Task: estimate the DFT-r2SCAN result for Zn2GeSe4 (I-4).
Answer: strongest Raman line 205 cm-1, strongest Raman line percent of area 41, strongest Raman line efficiency 4500 ×10⁻⁹ per cm per sr, total Raman efficiency 11000 ×10⁻⁹ per cm per sr and mean electronic permittivity 7.18

Task: estimate the DFT-r2SCAN result for PrCu2Si2 (I4/mmm).
Answer: mean phonon frequency (Pr) 124 cm-1, mean phonon frequency (Cu) 146 cm-1 and mean phonon frequency (Si) 296 cm-1